{"formula": "InGaSeTe", "sg": "P3m1", "case": "sheet, 3 layers", "xc": "HSE06+D3", "remark": "doubtful", "ionisation energy [eV]": 5.8}
{"formula": "bismuth lanthanum oxide BiLaO₃", "sg": "R3c", "xc": "GGA-PBEsol", "formation energy from the elements [eV atom⁻¹]": -2.4}
{"formula": "Ta-Ni-Al compound Ta₂Ni₃Al", "sg": "P6₃/mmc", "xc": "MACE-MPA-0 (machine-learned potential)", "formation energy from the elements [eV atom⁻¹]": -0.4}
{"formula": "Nb3Ir", "sg": "Pm-3n", "case": "Pb substituting for Nb, 1 in 24", "xc": "GGA-PBEsol", "average DOS within approximately ±0.4 eV of the Fermi level [states/eV per atom]": 0.740}
{"formula": "CoAs2O6", "sg": "P-31m", "case": "(10-11) surface, 12.1 Å film", "xc": "HSE", "remark": "not the ground state", "E_vac − E_CBM [eV]": 4.6}
{"formula": "(010)-oriented Ag₂SiTe₃ surface", "sg": "P2₁/c", "case": "3.6-Å-thick slab", "xc": "PET-OMAD-S (machine-learned potential)", "γ_surf [J m⁻²]": 0.3}
{"formula": "La-Ir-Al compound LaIrAl", "sg": "P6̄2m", "xc": "GGA-PBEsol", "minimum optical phonon frequency ω_min at the Γ point (imaginary modes negative) [1/cm]": 68.21}
{"formula": "yttrium hafnium nitride Y₂Hf₂N₃", "sg": "C2/m", "case": "(010) surface plane, 8.4-Å-thick slab", "xc": "HSE", "average DOS within approximately ±0.2 eV of the Fermi level [states/eV per atom]": 0.369}
{"formula": "Ru-Co-Ag compound Ru₂CoAg", "sg": "P3m1", "case": "(112̄0) surface plane, 4.0-Å-thick slab", "xc": "r²SCAN", "average DOS within approximately ±0.2 eV of the Fermi level [states/eV per atom]": 0.757, "degree of spin polarisation around E_F [%]": -5.09, "largest atomic spin magnetic moment [Bohr magnetons]": 2.110}
{"formula": "hafnium niobium telluride Hf₂NbTe₆", "sg": "C2/m", "xc": "rVV10", "remark": "without LO-TO splitting", "highest-frequency Γ mode without LO–TO splitting [1/cm]": 204}
{"formula": "Y-Sc-Ni compound YSc₂Ni₃", "case": "film, in (110) orientation,, thickness ~9 Å, Ti replacing the outermost Sc atoms", "xc": "r²SCAN", "average DOS within approximately ±0.2 eV of the Fermi level [states/eV per atom]": 0.840}
{"formula": "Ru2PtNiAl4", "sg": "R-3m", "case": "(11-20) surface, 10.5 Å film", "xc": "MS-B86bl", "remark": "doubtful", "average DOS within approximately ±0.2 eV of the Fermi level [states/eV per atom]": 0.377}
{"formula": "Au-Cu-Ni compound Au₅Cu₃Ni", "sg": "Fmm2", "xc": "GGA-PBEsol", "average distance d_avg from Ni to the 12 nearest atoms [Å]": 2.715}
{"formula": "Hf-Ti-In compound Hf₃Ti₂In", "sg": "Cmmm", "case": "(010) surface plane, 13.2-Å-thick slab", "xc": "r2SCAN+SOC", "average DOS within approximately ±0.2 eV of the Fermi level [states/eV per atom]": 1.488}
{"formula": "tin germanide Sn₃Ge₄", "sg": "P1̄", "case": "Snᵢ×, germanium-rich, 28 atoms/cell", "xc": "HSE", "remark": "doubtful: it includes the strain energy of another functional's geometry", "ΔE_f [eV]": 2.8}
{"formula": "Sr-Au-Sn compound SrAu₃Sn₂", "sg": "P1̄", "xc": "TASK", "average DOS within approximately ±0.4 eV of the Fermi level [states/eV per atom]": 0.288}
{"formula": "Zr₃Te₂Se", "sg": "R32", "xc": "PET-OMAD-S (machine-learned potential)", "transverse acoustic velocity v_T in polycrystalline form [km/s]": 2.939, "Debye temperature from elastic wave velocities [K]": 345.6}
{"formula": "Ba2SrLu4O9", "sg": "R32", "xc": "GGA-PBEsol", "alloy formation enthalpy from the R32 parent compounds Ba₃Lu₄O₉ and Sr₃Lu₄O₉ [meV atom⁻¹]": 12.28}
{"formula": "SnGeS2Se2", "sg": "P3m1", "xc": "HSE06+D3(BJ)", "calculated widest band gap in the vicinity of the Fermi level [eV]": 0.776, "calculated HOMO-LUMO gap [eV]": 0.776}
{"formula": "Sr-Mg-Zn-Ga compound SrMgZnGa₂", "sg": "I4̄m2", "xc": "optB88-vdW", "average DOS within approximately ±0.2 eV of the Fermi level [states/eV per atom]": 0.399}
{"formula": "Sc-Ru-Pt-Sn compound ScRuPtSn", "sg": "I4̄m2", "xc": "r²SCAN", "average DOS within approximately ±0.4 eV of the Fermi level [states/eV per atom]": 0.267}
{"formula": "cobalt platinum selenide CoPt₃Se₆", "sg": "R3̄", "xc": "PET-OMat-S (machine-learned potential)", "elastic modulus C44 [GPa]": 10.86, "ω_max(Γ) of the simulation cell [1/cm]": 223.4, "ν_H": 0.346, "polycrystalline longitudinal elastic wave velocity v_l [km/s]": 3.068, "transverse acoustic velocity v_T in polycrystalline form [km/s]": 1.490, "Debye temperature from elastic wave velocities [K]": 181.2}
{"formula": "ordered Mn₂Ga₀.₅Al₀.₅", "case": "film, in (100) orientation,, thickness ≈ 8 Å, indexed as {110} in the underlying tetragonal cell", "xc": "GGA-PBEsol", "remark": "doubtful", "length of lattice vector a [Å]": 3.892, "b lattice parameter [Å]": 8.904, "average nearest-neighbor distance [Å]": 2.340, "separation of the outermost nuclei along the surface normal [Å]": 6.450}
{"formula": "La-Pd-Sn compound LaPdSn", "sg": "Pnma", "case": "(001) surface plane, 7.9-Å-thick slab", "xc": "optB88-vdW", "vacuum work function [eV]": 2.7}